When Ba2Ag2ThSe5 [#12] is calculated with r2SCAN+rVV10, the F_vib(50 K) is 19 meV/atom, the F_vib(100 K) is 11 meV/atom, the F_vib(200 K) is -18 meV/atom, the F_vib(298 K) is -59 meV/atom, the F_vib(600 K) is -228 meV/atom and the F_vib(1000 K) is -513 meV/atom.